DFT results

Na3Er2PuS6 (C2/m) / r2SCAN / atomic volume 22.7 Å3/atom
ZnSnGe2O6 (C2/c) / r2SCAN / Ge 4s electron count per atom (filled states) 0.5 / occupied Ge 4s band center relative to the valence band maximum -8.94 eV / Ge 4p electron count per atom (filled states) 1.0 / occupied Ge 4p band center relative to the valence band maximum -5.55 eV / O 2p electron count per atom (filled states) 5.1 / occupied O 2p band center relative to the valence band maximum -3.88 eV
CoPt5 (Cmmm) / r2SCAN / site-projected magnetic moment of Co 2.32 μB
PTiV (Pnma) / r2SCAN / mean atoms-in-molecules (AIM) basin volume for Ti 10.3 Å^3 / mean atoms-in-molecules (AIM) basin volume for V 11.3 Å^3 / mean atoms-in-molecules (AIM) basin volume for P 18.8 Å^3
Sr2ZnUS5 (Cmc21) / r2SCAN / me* 11.00 m0
MoNi6Au (P4/mmm) / r2SCAN / DOS(EF) (with SOC) 0.45 per eV per atom
AuBa2HfTe5 (Cmc2_1) / r2SCAN+rVV10 / Drude plasma energy ħΩ_p 1.55 eV / RMS Fermi velocity 3.38 ×10⁵ m/s / ρ0λ product 74.1 ×10⁻¹⁶ Ω m² / lowest free-carrier plasma energy 0.43 eV / max. plasma freq. 2.27 eV / electrical resistivity times electron mean free path (ρ·λ) for transport along the best axis 35.5 ×10⁻¹⁶ Ω m²
MoNb4Ta5 (P4/mmm) / r2SCAN / formation enthalpy -0.03 eV/atom
As2BaO8Ti (P-3) / r2SCAN / me* 3.40 m0
Li2InPaBr8 (P2/m) / r2SCAN+rVV10 shifted to the HSE06 gap / refractive index in the long-wavelength limit 2.04 / ε_inf 4.18 / refractive index at 589 nm 2.02 / optical birefringence (λ → ∞) 0.271 / birefringence value (Δn) at λ = 589 nm 0.114 / threshold energy for direct absorption of 1 per micrometer 1.63 eV
Mg6O8VZn (P4/mmm) / r2SCAN with spin–orbit coupling / orbital magnetic moment of vanadium with spins along c -0.022 μB / V orbital moment for magnetization along the a axis -0.023 μB
IrO4Ru (I4_1md) / r2SCAN / volume-normalised absorption cross-section of a small spherical particle in water over 400–700 nm 19 μm²/μm³ / volume-normalised absorption cross-section of a small spherical particle in water over 700–1350 nm 9.7 μm²/μm³